Q: What does r2SCAN+rVV10 give for a gain peak (mostly the antisymmetric deformation of CH3 bonded to O) in the infrared difference spectrum (after less before, reacting groups only, field normal to the surface, 20 cm-1 line width) of the step O-H* + SiMe3(OMe) → O-SiMe2(OMe)* + CH4 on hydroxylated α-cristobalite SiO2(101) (single silanols, 4.9 OH/nm²) (1.6 nm² per periodic cell) (remark: not checked against measurements; the product may have lower forms)?
A: The infrared intensity gained (per cell, as that of one line of the same height) is 1.4 km/mol.